Q: What does r²SCAN+rVV10 give for a freestanding nanosheet of polar Pmn2_1-phase HfO2 with (101) faces and 8 cation layers (surfaces labeled by the direction of P in the as-cut film, nothing adsorbed, axes of the 3.4 × 5.1 × 3.8 Å cell) (remark: not checked against measurements)?
A: The total energy of the corresponding bulk phase relative to the bulk m-phase (P21/c) is 109.9 meV per cation.

Q: What does one-shot HSE06 on r²SCAN+rVV10 orbitals and geometries give for a free-standing (101) slab of nonpolar orthorhombic (Pbcn) ZrO2 with 8 cation layers (indices based on a 5.0 × 5.6 × 5.2 Å unit cell, bare surfaces) (remark: not checked against measurements)?
A: The total energy of the corresponding bulk phase relative to the bulk m-phase (P21/c) is 108.6 meV per cation.